DFT results

KLiAgVTe$_{4}$ (I$\bar{4}$, #82) | PET-MAD-S 1.6+D3(BJ) (machine-learned potential) | Hill shear modulus: 8.77 GPa | Young's modulus (Voigt–Reuss–Hill average): 23.46 GPa | elastic constant C$_{11}$: 45.36 GPa | elastic constant C$_{12}$: 28.96 GPa | elastic constant C$_{13}$: 18.10 GPa | elastic constant C$_{33}$: 21.69 GPa
W$_{2}$IrNiCu$_{2}$Al$_{2}$ (P$\bar{4}$m2, #115) | PET-OMat-S (machine-learned potential) (remark: doubtful: it relaxed to a cell whose proportions differ from the given one's by over 8%) | volume: 13.8 Å³/atom
Cr4Zn (I4/m) | DFT-PBEsol (remark: without LO-TO splitting) | highest phonon wavenumber at q = 0 (without LO–TO splitting): 314 cm⁻¹
Ti$_{6}$O (P$\bar{3}$1m, #162), +2% strain along the [11$\bar{2}$0] axis, no transverse cell relaxation | DFT-HSE06 | calculated bandgap: 0.00 eV
Ga3AlPAs3 (P3m1), +2% biaxial strain in the (0001) plane | PET-OMat-S+D3(BJ) (machine-learned potential) (remark: without LO-TO splitting) | highest phonon wavenumber at q = 0 (without LO–TO splitting): 368 cm⁻¹
ZrTiNi$_{6}$ (Cmmm, #65) | DFT-r2SCAN (remark: without LO-TO splitting) | highest phonon wavenumber at q = 0 (without LO–TO splitting): 263 cm⁻¹
BaAu3 (R-3m) | DFT-PBEsol | DOS near E$_{F}$ (about ±0.2 eV): 0.310 states/eV per atom | Hill shear modulus: 20.47 GPa | Young's modulus (Voigt–Reuss–Hill average): 55.24 GPa | elastic constant C$_{11}$: 120.6 GPa | elastic constant C$_{12}$: 70.29 GPa | elastic constant C$_{13}$: 29.45 GPa
MgSc$_{3}$Ru$_{2}$ (P4/mmm, #123) | DFT-HSE06 | DOS near E$_{F}$ (about ±0.2 eV): 0.515 states/eV per atom
ScPO4 (P21/c) | DFT-r2SCAN | crystal density: 4.188 g/cc | avg. NN distance r$_{NN}$: 1.735 angstrom | cell parameter a: 5.171 angstrom | length of lattice vector b: 4.458 angstrom | c-axis lattice parameter: 5.054 angstrom | ∠(a, c) of the conventional cell: 107.8 ° [experimental value: ScPO4 (tetragonal, I41/amd): density 3.7 g/cm³]
AuSnIn2 (Pm) | DFT-PBEsol | bulk modulus B$_{0}$: 60 GPa
Ag$_{2}$HgSnS$_{3}$Se (Cm, #8), +2% strain along the [010] axis, no transverse cell relaxation | DFT-r2SCAN | ΔE vs. the undeformed cell: 2.292 meV atom⁻¹ | stress along the uniaxial loading direction (positive for tension): 1.435 GPa
Ga$_{6}$NP$_{5}$ (Pmm2, #25) | GFN1-xTB (tight binding) | volume: 20.9 Å³/atom
lithium metaborate (LiBO$_{2}$) (I$\bar{4}$2d, #122) | DFT (LDA) (remark: doubtful: it includes the strain energy of another functional's geometry) | ΔH$_{f}$: -2.77 eV atom⁻¹ [experimental value: LiBO2 (P21/c): formation enthalpy -1032.2 kJ/mol (298.15 K)]
Ca$_{2}$MgSe$_{3}$ (P$\bar{3}$m1, #164) | WC | volume: 23.6 Å³/atom
InAlSe$_{3}$ (Cc, #9) | DFT-r2SCAN | static dielectric constant ε$_{0}$: 9.7
Sn$_{2}$Te$_{3}$ (R$\bar{3}$m, #166) | SCAN+rVV10 | ΔH$_{f}$: -0.16 eV atom⁻¹
Si$_{6}$GeC$_{5}$ (P31m, #157), shear strain of +4.5% between the [1$\bar{1}$00] and [0001] directions | DFT-HSE06 | avg. NN distance r$_{NN}$: 1.926 angstrom | shortest Si–neighbor distance in the first coordination shell: 1.861 angstrom | longest Si bond length in the first coordination shell: 1.974 angstrom
V$_{2}$MoZn (P4/nmm, #129) | PBEsol+SOC | calculated bandgap: 0.00 eV
D019 Ti$_{3}$In | DFT-HSE06 | volume: 17.8 Å³/atom
AuGeAs (R3m, #160) | DFT-PBEsol | Hill shear modulus: 27.21 GPa | Young's modulus (Voigt–Reuss–Hill average): 71.31 GPa | elastic constant C$_{11}$: 86.38 GPa | elastic constant C$_{12}$: 21.57 GPa | elastic constant C$_{13}$: 35.94 GPa
Ba2ZrTaO6 (Fm-3m), on the lattice of Ba2TiTaO6 | DFT-r2SCAN | DOS near E$_{F}$ (about ±0.2 eV): 0.179 states/eV per atom
ZrRh2Ga (Immm) | PET-MAD-S 1.6 (machine-learned potential) | largest normal-mode wavenumber at the simulation cell's Brillouin-zone center: 223.2 cm⁻¹
Ti$_{2}$MoSn (P4/mmm, #123) | DFT-PBEsol | min. optical phonon freq. at Γ (imag. as negative): 142.7 cm⁻¹ | phonon-limited in-plane resistivity ρ$_{ab}$ at 300 K: 36.54 μΩ cm | phonon-limited resistivity along the c axis at 300 K: 31.03 μΩ cm | e-ph coupling constant: 0.375 | 300 K electron mean free path: 5.575 nm
RbPbTlBr$_{6}$ (P312, #149), (11$\bar{2}$0) plane strained biaxially by +0.75% | PET-OMAD-S (machine-learned potential) | volume: 39.4 Å³/atom
Pd$_{2}$NiSi$_{6}$ (P$\bar{3}$m1, #164) | rSCAN | DOS near E$_{F}$ (about ±0.2 eV): 0.309 states/eV per atom
Ca2YS3 (P-3m1) | DFT-PBEsol | cell parameter a: 3.914 angstrom | c-axis lattice parameter: 9.701 angstrom | crystal density: 3.422 g/cc | avg. NN distance r$_{NN}$: 2.768 angstrom
Au₂AgPdIn₂ (#5) | DFT-PBEsol (remark: doubtful: the cells may differ in a second way, such as a distortion that only some of them made, so their differences needn't come from the stated change) | DOS near E$_{F}$ (about ±0.2 eV): 0.305 states/eV per atom | Hill shear modulus: 25.30 GPa | Young's modulus (Voigt–Reuss–Hill average): 71.08 GPa
Ti$_{3}$As$_{4}$ (I$\bar{4}$3d, #220) | DFT-PBEsol | min. optical phonon freq. at Γ (imag. as negative): 88.74 cm⁻¹
Mg$_{3}$ZnZr$_{4}$Bi$_{4}$ (I4mm, #107) | PET-OMat-S (machine-learned potential) | ΔH$_{f}$: -0.30 eV atom⁻¹
RhBiS (P2$_{1}$3, #198) | PET-OMat-S+D3(BJ) (machine-learned potential) | volume: 19.3 Å³/atom
Na$_{2}$InI$_{3}$ (Immm, #71) | DFT-r2SCAN | largest normal-mode wavenumber at the simulation cell's Brillouin-zone center: 143.7 cm⁻¹
PtCoZnGa (F$\bar{4}$3m, #216) | vdW-DF2 (remark: not the ground state; doubtful: it includes the strain energy of another functional's geometry) | ΔH$_{f}$: -0.15 eV atom⁻¹